First-principles data

crystal & functional & VBO (film − the substrate) [eV] & CBO (film − the substrate) [eV] \\
\hline
F-43m YNiBi(110) with a Cm B4C(010) overlayer & r²SCAN+rVV10 with HSE06 band edges & -1.54 & 2.02 \\
P63mc CuI(10-10) with a P212121 BeO2H2(001) overlayer & r²SCAN+rVV10 with HSE06 band edges & -4.02 & 0.994 \\
P63/mmc MoSe2(0001) on R-3m Ba3V2O8(0001) & r²SCAN+rVV10 with HSE06 band edges & 0.486 & -3.45 \\
I-42d CuGaSe2(110) with a F-43m BP(110) overlayer & r²SCAN+rVV10 with HSE06 band edges & 0.222 & 0.808 \\